amorphous Al$_2$O$_3$ surface with an OH density of 7.2 nm⁻², reaction [C5H7O2]* + WCl5 → Cl* + [C5H7O2]WCl4* at a full inhibitor layer of acetylacetone (enol) (bound by Hacac + OH* → C5H7O2* + H2O; 3.6 per nm²), less one molecule per cell,, surface cell area 1.11 nm² | optB88-vdW//r2SCAN+rVV10 (remark: not checked against measurements; a surface atom is drawn up, over an unknown barrier; includes a rearrangement of the surface; one patch of a glass that a learned potential made; the slab has a lower form) | ΔE, separated reactants → adsorbed products -1.47 eV
decomposition of adsorbed CCCO to adsorbed C2 and adsorbed CO on the Rh(211) surface | optB88-vdW//rev-vdW-DF2 (remark: not checked against measurements) | reaction energy with each species adsorbed separately -0.75 eV
the reaction NbH2Cp2* → NbHCp2* + H* on Si-terminated NbSi2(10-12) | optB88-vdW//rev-vdW-DF2 (remark: this method puts whole depositions too far uphill) | reaction energy with each species adsorbed separately -0.06 eV
reaction Mo((CH3)3CN)2(HN(CH3)2)(N(CH3)2)N* → Mo((CH3)3CN)2(N(CH3)2)N* + HN(CH3)2* on Mo/N-terminated β-Mo2N(001) | RPBE//rev-vdW-DF2 (remark: this method puts whole depositions too far uphill; the program warned about an electronic state) | reaction energy with each species adsorbed separately -1.66 eV
bare Co(0001), reaction Mo(MeCp)(CO)2(NO) → C8H6MoNO3* + H* (by C-H scission; Mo(MeCp)(CO)2(NO) = dicarbonyl(methylcyclopentadienyl)(nitrosyl)molybdenum), 0.84 nm² cell | rev-vdW-DF2//r2SCAN+rVV10 (remark: not checked against measurements; other bonds change too) | ΔE, separated reactants → adsorbed products -2.29 eV
bare Cu(111) surface, reaction [C6H6N]* + HfCpCl3 → Cl* + [C6H6N]Hf(C5H5)Cl2 (HfCpCl3 = trichloro(cyclopentadienyl)hafnium) at a full inhibitor layer of aniline (bound by aniline → C6H6N* + ½ H2; 5.4 per nm²), less one molecule per cell,, surface cell area 1.48 nm² | optB88-vdW//r2SCAN+rVV10 (remark: not checked against measurements) | energy of the separated products relative to the separated reactants 0.07 eV
the reaction AlF* + H* → Al* + HF* on Mo(321) | optB88-vdW//rev-vdW-DF2 (remark: this method puts whole depositions too far uphill) | reaction energy with each species adsorbed separately 2.02 eV
Ti(NH$_3$)F$_3$* → Ti(NH$_2$)F$_3$* + H* on N/Ti-terminated TiN(100) | rev-vdW-DF2 (remark: this method puts whole depositions too far uphill) | reaction energy with each species adsorbed separately -0.67 eV
low-k organosilicate glass (SiCOH) with a 2:3 CH3:Si ratio (Si$_{27}$C$_{18}$O$_{45}$H$_{54}$ supercell), reaction Si-O + HF → Si-F + H-O of one molecule with one Si-O bond, mean from a sample of 3 typical bonds | r2SCAN on r2SCAN+rVV10 geometries (remark: the same calculation in r2SCAN+rVV10 missed its lab check on reaction energies; the glass is a bond-switching model) | net reaction energy E$_{rxn}$ (reference: molecule in vacuum and empty glass matrix, negative values favorable) -0.25 eV
rearrangement of adsorbed Ta(CH$_3$O)$_3$(NH) to adsorbed Ta(CH$_3$OH)(CH$_3$O)$_2$N on the N-terminated (10-11) surface of ε-TaN | rev-vdW-DF2 (remark: this method puts whole depositions too far uphill) | reaction energy with each species adsorbed separately 0.81 eV
the reaction Ru(cyclo[C(C(CH3)2)CHCHC(CH3)CHCH])* → Ru* + cyclo[C(C(CH3)2)CHCHC(CH3)CHCH]* on Ru(10-11) | rev-vdW-DF2 (remark: this method puts whole depositions too far uphill) | reaction energy with each species adsorbed separately -0.16 eV
Nb(110) + 4.9 Cl nm⁻² (terrace), etch step *NbCl4 + *Cl → NbCl5(g) (the Nb is an adatom, and takes Cl from the terrace), 1.23 nm² supercell | RPBE//r2SCAN+rVV10 (remark: not checked against measurements) | reaction energy with the separated products as the final state 2.88 eV
reaction Ru(tmm)(CO)3* → Ru(CO)3* + tmm* on Ru/Si-terminated CsCl-type RuSi(110), tmm: trimethylenemethane | rev-vdW-DF2 (remark: this method puts whole depositions too far uphill) | reaction energy with each species adsorbed separately -2.02 eV
W(110) + 0.9 O nm⁻² (terrace), etch step *W + *O → WO(g) (the W is an adatom, and takes O from the terrace), 1.13 nm² supercell | RPBE//r2SCAN+rVV10 (remark: not checked against measurements; its electronic state is in doubt) | reaction energy with the separated products as the final state 5.85 eV | desorption energy (E$_{des}$) of the gas-phase product 5.03 eV | desorption energy of the gaseous product relative to its most stable adsorbed state found 5.49 eV
surface reaction Sc(C$_2$H$_5$)I$_2$(ads) + H(ads) → ScI$_2$(ads) + C$_2$H$_6$(ads) on Al/Sc-terminated Al$_3$Sc(111) | optB88-vdW//rev-vdW-DF2 (remark: this method puts whole depositions too far uphill) | reaction energy with each species adsorbed separately 0.12 eV
Si(100)-(2×1), with one H on each dimer atom, reaction Si-H* + Ru(PhEt)(Et-chd) → Si-Ru(Et-chd)(PhEt·H)* (Ru(PhEt)(Et-chd) = (1-ethyl-1,4-cyclohexadiene)(ethylbenzene)ruthenium), 1.18 nm² cell | optB88-vdW//r2SCAN+rVV10 (remark: not checked against measurements; the path runs on past a lower product) | ΔE, separated reactants → adsorbed products -0.03 eV